With r²SCAN+rVV10, we obtain for ClF4H4K in I-42m a theoretical E_gap of 6.67 eV.
With r²SCAN+rVV10, we obtain for MgIn2Te3 (magnesium indium telluride) in Cmcm a ρ of 5.59 g/cm3, an energy above the convex hull of competing phases of 115 meV atom⁻¹ and an E_coh per atom of 2.96 eV/atom.
As measured, Al3ClNa4O12Si3 (P-43n) has a refractive index of 1.4806 (sodalite, at 671 nm, natural mineral, Bolivia). Calculations on sodalite (Al3ClNa4O12Si3) with r²SCAN, of the electrons alone, at long wavelengths yield an index of refraction (n) of 1.485 and a linear birefringence of 0.000.
With DFT (r2SCAN), we obtain for CaMg2Pd4 intermetallic in I4/mmm a ΔHf of -0.57 eV/atom.
Calculations on SeTe2 in C2 with optB86b-vdW yield a ρ of 6.16 g/cm3 and an energy above the convex hull of competing phases of -13 meV atom⁻¹.
Calculations on SnF3 (tin fluoride) in R-3 with r²SCAN+rVV10 yield a ρ of 4.63 g/cm3 and an E_coh per atom of 4.14 eV/atom.
Calculations on LiBF4 (lithium tetrafluoroborate) in Pnma with DFT (r2SCAN) (remark: without LO-TO splitting) yield a maximum zone-center phonon frequency (no LO-TO splitting) of 1154 cm-1.
In the lab, In2S3 (I41/amd) shows a formation enthalpy of -82.8 kcal/mol (Knudsen mass spectrometry). Calculations on In2S3 (indium(III) sulfide) in R-3c with hybrid DFT (HSE06) yield a ΔHf of -0.65 eV/atom.
With hybrid DFT (HSE06), we obtain for Li2AgAs (lithium silver arsenide) in Cmcm a theoretical direct band gap of 0.65 eV.
With DFT (r2SCAN), we obtain for Ge2O6Pt in P42/mnm a ΔHf of -1.42 eV/atom.
With DFT (r2SCAN), we obtain for MgPd2Sn2 intermetallic in P-4m2 a width of the photon-energy range with indefinite permittivity of 0.00 eV, a C* value in CIELAB colour space of 13, a CIE 1976 lightness (L*) of 92, a CIELAB red–green component of -4, a CIE 1976 colour parameter b* of 12 and a minimum plasma frequency over polarization directions of 5.76 eV.
With DFT (r2SCAN), we obtain for Be2SnF6 (beryllium tin fluoride) in C2 an optical permittivity ε_opt of 2.32.
With hybrid DFT (HSE06), we obtain for TlScSe2 (thallium scandium selenide) in R-3m a theoretical direct band gap of 1.94 eV.
With r²SCAN, for the best-conducting or the mean polarisation, we obtain for TiRh in Cmcm (wavelength: 633, thickness: 10) a lowest plasmon excitation energy (polarization-averaged or polarized along the best-conducting direction) of 11.17 eV.
With hybrid DFT (HSE06), we obtain for Cs2LiTlF6 in Fm-3m a theoretical direct band gap of 5.45 eV.
Measurements on Br2O2Pb3 (Pnma) find a formation enthalpy of -738.06 kJ/mol, or -1.0928 eV/atom. Calculations on Br2O2Pb3 in Pnma with r²SCAN+rVV10 yield a ΔHf of -1.26 eV/atom.
Calculations on HgCd2Br6 (mercury cadmium bromide) in P-31m with r²SCAN+rVV10 with independent particles and HSE06's gap, where absorption reaches 1 per μm (remark: by direct transitions alone, 0.40 eV above the indirect gap) yield an E(α = 1 μm⁻¹) of 3.54 eV.
With DFT (r2SCAN), we obtain for LuMgCd2 intermetallic in Fm-3m a magnetic moment per atom of 0.00 μB/atom.
With a calculation of effective masses (r²SCAN on HSE06's structure, without spin-orbit coupling), we obtain for Li8SnO6 (octalithium stannate) in R-3 a minimum eigenvalue of the hole effective-mass tensor of 2.43 m0, a hole effective mass in the heaviest direction of 6.10 m0, a splitting between the top two valence bands at the VBM of 0.23 eV, a minimum CB to CB+1 separation ΔE_min around the CBM of 3.43 eV and a minimum energy spacing between the highest and second-highest valence bands near the band edge of 0.00 eV.
Calculations on Zn6SiO8 in Cm with hybrid DFT (HSE06) yield a theoretical E_gap of 2.17 eV.
Calculations on HRbSe in P4/nmm with DFT (r2SCAN) yield an electronic contribution to the dielectric constant from r2SCAN of 3.29.
Calculations on Rb2CaAu2H2 (rubidium calcium gold hydride) in I4/mmm with DFT (r2SCAN) yield a theoretical direct band gap of 2.79 eV.
Calculations on BrF3 (bromine trifluoride) in Cmc21 with r²SCAN+rVV10 yield a ρ of 3.81 g/cm3, an energy above the convex hull of competing phases of -32 meV atom⁻¹ and an E_coh per atom of 1.99 eV/atom.
With hybrid DFT (HSE06), we obtain for NdTiNbO6 (neodymium titanium niobium oxide) in Pna21 (remark: 4f levels left out) a theoretical direct band gap of 4.57 eV.